DFT results

At the DFT-PBEsol level, GaV<sub>2</sub>N (space group P6<sub>3</sub>/mmc, no. 194) shows a mean atomic volume of 11.5 Å^3/atom.
At the PBE0@PBE level, wurtzite gallium mononitride (-1.2% biaxial strain in the (11-20) plane) shows a calculated minimum direct band gap of 3.687 eV. Measurements on unstrained GaN (wurtzite, P63mc) find a band gap of 3.4 eV (at Γ).
According to DFT-PBEsol, SiGe (space group R3) has a Voigt–Reuss–Hill shear modulus of 55.53 GPa, a Hill-averaged Young's modulus of 135.9 GPa, a c<sub>11</sub> of 164.9 GPa, a c<sub>12</sub> of 46.52 GPa and a c<sub>13</sub> of 31.37 GPa.
According to DFT-PBE, AlAgCaLi (space group F-43m, no. 216) (at 10 GPa) (remark: without LO-TO splitting) has a highest Γ-point phonon frequency of 361 cm^-1.
At the DFT-PBEsol level, WSnO<sub>5</sub> (space group I4mm, no. 107) shows a mean atomic volume of 19.0 Å^3/atom.
According to DFT-r2SCAN, Ta<sub>2</sub>AsP (space group P-6m2, no. 187) has a N(E) within ~0.2 eV of E<sub>F</sub> of 0.149 states/eV per atom.
At the DFT-PBE level, Cd<sub>4</sub>CBr<sub>4</sub> (space group I4/mmm, no. 139) shows a N(E) within ~0.2 eV of E<sub>F</sub> of 0.018 states/eV per atom.
At the DFT-PBE level, Al<sub>6</sub>Fe<sub>2</sub>Dy<sub>3</sub> (space group Pmmn, no. 59) shows a unit-cell edge length a of 5.422 angstrom, a unit cell dimension b of 9.256 angstrom and a lattice constant c of 8.268 angstrom.